First-principles data

| Compound | Space group | System | Method | Remark | Result |
|---|---|---|---|---|---|
| ordered Ga₁.₅Al₀.₅O₃ | Cm | -2.4% uniaxial strain along [010] | PET-OMAD-S (machine-learned potential) | - | E_strain 5.502 meV atom⁻¹; uniaxial tensile stress (negative in compression) -7.166 GPa |
| Hf₂Ta₃C₅ | C2/m | -2% uniaxial strain along [010] | PBE | doubtful | E_strain 10.30 meV atom⁻¹ |
| WSe2 | - | sheet, +1% biaxial strain in its plane | Stillinger-Weber (force field) | - | E_strain 2.965 meV atom⁻¹; average in-plane stress (tensile positive) 1.493 N/m |
| Ni₂Al₅ | I4/mmm | -1.2% uniaxial strain along [110] | PBE | doubtful | E_strain 0.775 meV atom⁻¹ |
| ordered HgS₀.₅Se₀.₅ | P3m1 | +1% biaxial strain in the (0001) plane | Stillinger-Weber (force field) | - | E_strain 1.616 meV atom⁻¹; mean biaxial stress (tension positive) 0.967 GPa |
| InGa2Al3As6 | Cm | -1.5% biaxial strain in the (001) plane, other dimensions held | PET-OMat-S+D3(BJ) (machine-learned potential) | - | E_strain 5.613 meV atom⁻¹; mean biaxial stress (tension positive) -2.636 GPa |
| Ir₂PtNiSi₄ | Pm | -1.6% biaxial strain in the (100) plane | PET-OMAD-S (machine-learned potential) | - | E_strain 7.560 meV atom⁻¹; mean biaxial stress (tension positive) -5.561 GPa |
| Tl₄Ga₄SSe₇ | Pm | +3% biaxial strain in the (001) plane | vdW-DF-C09 | - | E_strain 10.57 meV atom⁻¹; mean biaxial stress (tension positive) 1.922 GPa |
| Bi₂InSbTe₆ | - | sheet, +0.5% biaxial strain in its plane | MACE-MPA-0 (machine-learned potential) | - | E_strain 0.330 meV atom⁻¹; average in-plane stress (tensile positive) 0.312 N/m |
| ordered CdS₀.₁₂₅Se₀.₈₇₅ | Pm | +2.25% shear strain between [100] and [001] | Stillinger-Weber (force field) | - | E_strain 1.303 meV atom⁻¹; shearing stress 0.673 GPa |
| InGa₅Sc₂N₈ | P4̄2m | +2% uniaxial strain along [001], other dimensions held | PBEsol | - | E_strain 3.532 meV atom⁻¹; uniaxial tensile stress (negative in compression) 4.516 GPa |
| LiIO3 | P63 | +2% biaxial strain in the (0001) plane, other dimensions held | PBE | - | E_strain 2.644 meV atom⁻¹; mean biaxial stress (tension positive) 1.814 GPa |